| Compound | Space group | System | Method | Result |
|---|---|---|---|---|
| cubic yttrium gallium fluoride YGaF₆ | Fm-3m | - | mBEEF | electron effective mass 0.62 m_e |
| tetragonal Ti-Ru-Al compound TiRu₂Al | P4/mmm | neutral Ru-site vacancy, 32-atom supercell, elemental reference states | r²SCAN | formation energy 2.52 eV |
| orthorhombic RaAg₂SiSe₄ | I222 | - | OFR2 | calculated smallest direct gap 1.070 eV |
| InAl2N3 | Imm2 | neutral N vacancy (next to 2 Al), 54-atom cell | r²SCAN | net spin moment of the cell 1 μB; largest spin moment on one atom 0.048 μB |